Simulation summary

Q: What does N12 give for MnPt7 (I4/mmm) (+1.5% [110] uniaxial strain)?
A: The theoretical VBM–CBM gap is 0.00 eV.

Task: estimate the HSE06 result for PtIrCu2Al6 (P3m1).
Answer: theoretical VBM–CBM gap 0.00 eV